Computed values

When FeRh4Ga3 (P4/mmm) is calculated with r²SCAN, the ħω_p is 2.37 eV, the v<sub>F</sub>,rms is 3.22 ×10⁵ m/s, the ρ<sub>0</sub> × λ is 32.5 ×10⁻¹⁶ Ω m², the smallest principal plasma frequency is 1.95 eV, the largest principal value of ω<sub>p</sub> is 2.56 eV and the resistivity–mean free path product along the best axis is 28.3 ×10⁻¹⁶ Ω m².

When Y5Sb4As (I4/mmm) is calculated with r²SCAN+rVV10, the ħω_p is 1.87 eV, the v<sub>F</sub>,rms is 5.97 ×10⁵ m/s, the ρ<sub>0</sub> × λ is 87.4 ×10⁻¹⁶ Ω m², the smallest principal plasma frequency is 1.84 eV, the largest principal value of ω<sub>p</sub> is 1.92 eV and the resistivity–mean free path product along the best axis is 83.2 ×10⁻¹⁶ Ω m².

We ran r²SCAN on tetragonal Ga<sub>4</sub>Pt<sub>3</sub>NiCa<sub>2</sub> (No. 115) and found that its ħω_p is 4.23 eV, its v<sub>F</sub>,rms is 5.27 ×10⁵ m/s, its ρ<sub>0</sub> × λ is 15.5 ×10⁻¹⁶ Ω m², its smallest principal plasma frequency is 3.47 eV, its largest principal value of ω<sub>p</sub> is 4.56 eV and its resistivity–mean free path product along the best axis is 12.7 ×10⁻¹⁶ Ω m².

We ran r²SCAN on tetragonal Zn<sub>2</sub>Pd<sub>9</sub>Mg (No. 123) and found that its ħω_p is 5.06 eV, its v<sub>F</sub>,rms is 3.86 ×10⁵ m/s, its ρ<sub>0</sub> × λ is 9.14 ×10⁻¹⁶ Ω m², its smallest principal plasma frequency is 4.80 eV, its largest principal value of ω<sub>p</sub> is 5.18 eV and its resistivity–mean free path product along the best axis is 8.90 ×10⁻¹⁶ Ω m².

We ran r²SCAN on orthorhombic RuNb<sub>2</sub>Ta<sub>3</sub> (No. 74) and found that its ħω_p is 5.62 eV, its v<sub>F</sub>,rms is 5.18 ×10⁵ m/s, its ρ<sub>0</sub> × λ is 8.85 ×10⁻¹⁶ Ω m², its smallest principal plasma frequency is 5.01 eV, its largest principal value of ω<sub>p</sub> is 6.42 eV and its resistivity–mean free path product along the best axis is 7.30 ×10⁻¹⁶ Ω m².

We ran r²SCAN on HfAu3 (I4/mmm) and found that its ħω_p is 5.66 eV, its v<sub>F</sub>,rms is 7.23 ×10⁵ m/s, its ρ<sub>0</sub> × λ is 11.5 ×10⁻¹⁶ Ω m², its smallest principal plasma frequency is 4.75 eV, its largest principal value of ω<sub>p</sub> is 6.07 eV and its resistivity–mean free path product along the best axis is 10.0 ×10⁻¹⁶ Ω m².

When rhombohedral Al<sub>2</sub>Pt<sub>7</sub>CaSr<sub>2</sub> (No. 166) is calculated with r²SCAN, the ħω_p is 3.16 eV, the v<sub>F</sub>,rms is 4.45 ×10⁵ m/s, the ρ<sub>0</sub> × λ is 23.5 ×10⁻¹⁶ Ω m², the smallest principal plasma frequency is 2.80 eV, the largest principal value of ω<sub>p</sub> is 3.79 eV and the resistivity–mean free path product along the best axis is 16.7 ×10⁻¹⁶ Ω m².

We ran r²SCAN+rVV10 on monoclinic Bi<sub>4</sub>Pt<sub>3</sub> (No. 12) and found that its ħω_p is 5.00 eV, its v<sub>F</sub>,rms is 7.21 ×10⁵ m/s, its ρ<sub>0</sub> × λ is 15.0 ×10⁻¹⁶ Ω m², its smallest principal plasma frequency is 3.96 eV, its largest principal value of ω<sub>p</sub> is 5.67 eV and its resistivity–mean free path product along the best axis is 11.8 ×10⁻¹⁶ Ω m².

When MgAg2Zn (I-4m2) is calculated with r²SCAN, the ħω_p is 7.29 eV, the v<sub>F</sub>,rms is 12.6 ×10⁵ m/s, the ρ<sub>0</sub> × λ is 12.2 ×10⁻¹⁶ Ω m², the smallest principal plasma frequency is 5.79 eV, the largest principal value of ω<sub>p</sub> is 7.94 eV and the resistivity–mean free path product along the best axis is 10.8 ×10⁻¹⁶ Ω m².

We ran r²SCAN on hexagonal MnTiGe (No. 189) and found that its ħω_p is 2.19 eV, its v<sub>F</sub>,rms is 2.82 ×10⁵ m/s, its ρ<sub>0</sub> × λ is 32.1 ×10⁻¹⁶ Ω m², its smallest principal plasma frequency is 1.55 eV, its largest principal value of ω<sub>p</sub> is 3.10 eV and its resistivity–mean free path product along the best axis is 17.6 ×10⁻¹⁶ Ω m².

When hexagonal Cu<sub>9</sub>Mg<sub>2</sub>Ho (No. 194) is calculated with r²SCAN, the ħω_p is 4.65 eV, the v<sub>F</sub>,rms is 5.34 ×10⁵ m/s, the ρ<sub>0</sub> × λ is 13.4 ×10⁻¹⁶ Ω m², the smallest principal plasma frequency is 3.57 eV, the largest principal value of ω<sub>p</sub> is 6.27 eV and the resistivity–mean free path product along the best axis is 7.87 ×10⁻¹⁶ Ω m².

We ran r²SCAN on orthorhombic Al<sub>6</sub>Fe<sub>6</sub>Hf (No. 71) and found that its ħω_p is 3.19 eV, its v<sub>F</sub>,rms is 3.59 ×10⁵ m/s, its ρ<sub>0</sub> × λ is 19.5 ×10⁻¹⁶ Ω m², its smallest principal plasma frequency is 2.31 eV, its largest principal value of ω<sub>p</sub> is 4.35 eV and its resistivity–mean free path product along the best axis is 11.4 ×10⁻¹⁶ Ω m².